Crystal, Case, Functional, Remark, Cartesian spring constant between the bonded atoms along the internuclear axis [eV/Å²], Contribution of the assigned motion to the band [%]
saturated AlN(10-10) with one Al–OH bond per topmost Al and one N–H bond per topmost N, "band of the Al-O stretch of O bonded to Al and Hf (mixed with the Hf-O stretch of O bonded to Al and Hf; one mode per cell) at the reacting site after the step O-H* + Hf(NMe2)4 → O-Hf(NMe2)3* + HNMe2, 0.9 nm² cell", r2SCAN+rVV10, noisy force constants; the product may have lower forms, 20.3, 71